Calculated properties

The (110) surface of Ta5As4 in I4/m was studied in r²SCAN, where its electron work function equals 4.0 eV.
Within r²SCAN, orthorhombic V2Mn3Fe4Si3 in Imm2, orthorhombic is found to have a compression modulus of 252 GPa.
Within r²SCAN, monoclinic TlAsS2 in Cc, monoclinic is found to have a heat of formation of -0.3 eV/atom.
cubic LiBaIrF6 in F-43m, cubic was studied in r²SCAN, where its total magnetic moment per atom equals 0.0 μ_B/atom.
Within Boltzmann equation in PET-MAD, on a structure that the potential relaxed and DFT didn't, hexagonal La3Cu4ScO8 in P63/mmc, hexagonal (temperature: 300) is found to have a coherence (tunnelling) conductivity normalised to total κL at 300 K (BTE, MLIP force constants) of 8.64 %, a MLIP-BTE ratio of four-phonon to total scattering for heat-conducting modes at T = 300 K of 10.9 %, a phonon mean free path at which the normalized cumulative κL reaches 0.5 (BTE with an MLFF, T = 300 K) of 20.3 nm, a κL along a at 300 K (MLIP, BTE) of 3.03 W/m-K, a phononic thermal conductivity κph parallel to the crystallographic b axis at 300 K from the BTE with a machine learning potential (MLP) of 3.03 W/m-K and a lattice thermal conductivity κL in the c direction at 300 K from the phonon BTE with a machine learning interatomic potential of 3.58 W/m-K.
orthorhombic Al5Si3 in Pmma, orthorhombic was studied in r²SCAN, where its volume per atom equals 18 Å³/atom.
LaLu(BO3)2 in P-1 was studied in r²SCAN, where its volumetric mass density equals 6.00 g/cm³ and its cohesive energy equals 7.07 eV/atom.
Within r²SCAN+U, K4ZnMnV4O14 in P-4 is found to have a volumetric mass density of 2.90 g/cm³ and an energy relative to competing phases of 0 meV per atom.
Within r²SCAN, monoclinic titanium(IV) oxide in C2/m, monoclinic is found to have an average sound velocity vm of 3.42 km/s, a highest acoustic velocity v_max over all propagation directions of 9.47 km/s, a lowest elastic wave velocity along any direction of 2.09 km/s, an acoustic impedance Z (polycrystal) of 21.5 MRayl and an amorphous limit of the lattice thermal conductivity at 300 K from the Cahill model of 1.12 W/m-K.
Within r²SCAN, RbLuF4 in Pmma is found to have a volume per atom of 18 Å³/atom.
Within r²SCAN, Fe8Sn in R-3 is found to have a volumetric mass density of 8.26 g/cm³, an energy relative to competing phases of 24 meV per atom, a cohesive energy of 4.49 eV/atom and an electronic DOS g(EF) of 0.51 per eV per atom.
Within Boltzmann equation in r²SCAN+rVV10, tetragonal CdSi7P2 in I-4m2, tetragonal (temperature: 300) is found to have a mean κ_lat at T = 300 K obtained by solving the phonon Boltzmann equation with r2SCAN force constants of 22.64 W/m-K, a lattice thermal conductivity along the least conductive direction at 300 K (dispersion-corrected r2SCAN) of 9.56 W/m-K, a r2SCAN+rVV10 anisotropy ratio (max/min) of the lattice thermal conductivity at 300 K of 3.1, a r2SCAN+vdW average phonon linewidth-to-frequency ratio at 300 K of 0.6 % and an off-diagonal fraction κOD/κL at 300 K (BTE, r2SCAN) of 0.59 %.
Within r²SCAN+rVV10, orthorhombic AgTe in Pbca, orthorhombic is found to have a total magnetic moment per atom of 0.0 μ_B/atom.
ZrTaC2 in R-3m (wavelength: 633, thickness: 10) was studied in GGA-PBEsol, where its minimum plasma energy over polarizations equals 5.91 eV, its ratio of the second-largest to the largest principal plasma energy equals 0.93, its reflectivity R(λ = 633 nm) equals 26 %, its negative of the ratio of the real to the imaginary part of the permittivity at 633 nm equals 0.00, its color coordinate L* equals 61 and its a* value equals 1.
Within Boltzmann equation in PET-MAD, on a structure that the potential relaxed and DFT didn't, orthorhombic RbAgCaTe2 in Cmc21, orthorhombic (temperature: 300) is found to have a direction-averaged lattice thermal conductivity at 300 K from the phonon BTE with a machine-learning interatomic potential of 0.54 W/m-K, a lattice contribution to the thermal conductivity at 300 K, maximum over all directions (Boltzmann transport, machine-learnt potential) of 0.69 W/m-K, a κL along the lowest-κ direction at 300 K (MLIP, BTE) of 0.37 W/m-K, a ratio of largest to smallest principal lattice thermal conductivity at 300 K from the phonon Boltzmann equation with a machine-learnt potential of 1.88, a mean lattice contribution to the thermal conductivity at 300 K with all elements monoisotopic (Boltzmann equation, machine-learnt potential) of 0.54 W/m-K and a mean relative phonon linewidth at 300 K (BTE, machine-learning potential) of 6.28 %.
Within r²SCAN, cubic Ba3InTa4O12 in Im-3m, cubic is found to have a minimum plasma energy over polarizations of 4.27 eV, a ratio of the second-largest to the largest principal plasma energy of 1, a solar absorptivity of a planar surface of 46 %, a luminous transmittance in daylight (10 nm film) of 96 %, a negative of the ratio of the real to the imaginary part of the permittivity at 633 nm of 0.00 and a reflectivity R(λ = 633 nm) of 20 %.
hexagonal BaSnIr2O6 in P63/m, hexagonal was studied in HSE, where its calculated energy gap equals 3.0 eV.
tetragonal CuAuGaAlTe4 in I-4, tetragonal (temperature: 600, bands: hse06, carriers: holes, doping: 19) was studied in perturbation theory (r²SCAN), where its ε_inf specified in the AMSET settings equals 11.2.
HfSi in F-43m was studied in HSE06+D3, of the electrons alone, at long wavelengths, where its linear birefringence equals 0.000 and its refractive index (RI) equals 4.193.
monazite-type cerium(III) vanadate in P21/c, monoclinic was studied in r²SCAN+U, where its volumetric mass density equals 5.19 g/cm³ and its energy relative to competing phases equals 25 meV per atom. Experimentally, CeVO4 (I41/amd) has a density of 4730 kg/m³ (295 K).
Zn4Ga5Al3O16 in R-3m (wavelength: 213, thickness: 1000, diameter: 30, bias: 2, gap: G0W0, bands: semilocal) was studied in AMSET (on r²SCAN's bands), where its μn (photodiode) equals 276.8 cm²/(V s) and its hole drift mobility in the photodiode equals 20.0 cm²/(V s).
orthorhombic Na2NiO2 in Cmc21, orthorhombic (temperature: 300) was studied in Boltzmann equation in PET-MAD, on a structure that the potential relaxed and DFT didn't, where its coherence (tunnelling) conductivity normalised to total κL at 300 K (BTE, MLIP force constants) equals 5.22 %, its MLIP-BTE ratio of four-phonon to total scattering for heat-conducting modes at T = 300 K equals 15.4 %, its phonon mean free path at which the normalized cumulative κL reaches 0.5 (BTE with an MLFF, T = 300 K) equals 11.8 nm, its κL along a at 300 K (MLIP, BTE) equals 16.47 W/m-K, its phononic thermal conductivity κph parallel to the crystallographic b axis at 300 K from the BTE with a machine learning potential (MLP) equals 3.20 W/m-K and its lattice thermal conductivity κL in the c direction at 300 K from the phonon BTE with a machine learning interatomic potential equals 2.73 W/m-K.
Within r²SCAN+rVV10, trigonal BiInSnGeTe6 in P-3, trigonal is found to have a volume per atom of 34 Å³/atom.
Within DD-r²SCANH with spin-orbit coupling, KAsS2 in Cc is found to have a DD-r²SCANH Eg(min. direct) − Eg(fundamental) of 0.00 eV.